First-principles data

With r2SCAN+D3(BJ), we obtain for SiS2-type BeI$_{2}$ a Γ-point frequency of the computational cell's topmost phonon branch of 497.7 cm⁻¹.
With r2SCAN, we obtain for the (100) facet of cubic GeTe (d$_{slab}$ = 18.0 Å) (remark: doubtful: the cells may differ in a second way, such as a distortion that only some of them made, so their differences needn't come from the stated change) a CBM depth below vacuum of 3.80 eV. Experiment gives GeTe (R3m) an electron affinity of 4.2 eV (2e+20 carriers per cm³, from Al-Al2O3-GeTe junction, tunnelling).
With LDA, we obtain for PtHgSi$_{2}$ in P$\bar{3}$m1, trigonal an a of 3.941 Å, a c lattice constant of 5.433 Å, a density ρ of 10.27 g/cm³, a mean NN distance of 2.521 Å and an avg. distance from Hg to its 8 NNs of 2.852 Å.
Calculations on scandium on the zirconium site ($\mathrm{Sc_{Zr}}$) in C15 ZrV$_{2}$ in Fd$\bar{3}$m, cubic (1 out of 8) with r2SCAN yield a substitutional energy of 0.65 eV.
With PBEsol, we obtain for the (11$\bar{2}$0) facet of GeSi$_{3}$ in P3m1, trigonal (H-terminated 7.7 Å slab) a computed minimum direct band gap of 1.935 eV.
Calculations on mercury on the thallium site ($\mathrm{Hg_{Tl}}$) in Li$_{3}$TlTe$_{3}$ in Pm$\bar{3}$m, cubic (1 out of 4) with revPBE+D3(BJ) (remark: doubtful: it includes the strain energy of another functional's geometry) yield a substitutional energy of 0.09 eV.
With rev-vdW-DF2, we obtain for iodine on the sulfur site ($\mathrm{I_{S}}$) in AlPS$_{4}$ in I222, orthorhombic (6.25% I substitution) (remark: doubtful) a total spin moment m$_{s}$ of the cell of 0.333 μB and a largest on-site spin moment of 0.071 μB.
With r2SCAN, we obtain for hafnium on the zirconium site ($\mathrm{Hf_{Zr}}$) in ZrAl$_{3}$ in C2/m, monoclinic (1 out of 8) a substitutional energy of 0.36 eV.
With PBE, we obtain for the (010) facet of TiMo$_{2}$ in Fmmm, orthorhombic (d$_{slab}$ = 4.6 Å) a mean NN distance of 2.562 Å, a film thickness (nucleus to nucleus) of 2.320 Å and a shortest interatomic distance of 2.501 Å.
With PBEsol+D3, we obtain for the (010) facet of Bi$_{3}$SbSeTe$_{5}$ in Cm, monoclinic (d$_{slab}$ = 4.3 Å) a CBM depth below vacuum of 3.61 eV.
With PBEsol, we obtain for marcasite-type RuP$_{2}$ in Pnnm, orthorhombic a bulk modulus B of 208 GPa.
With r2SCAN, we obtain for the (11-20) surface of alpha-Mg3Bi2 in P-3m1 (4.7 Å film) a surface energy per unit area of 0.40 J m-2.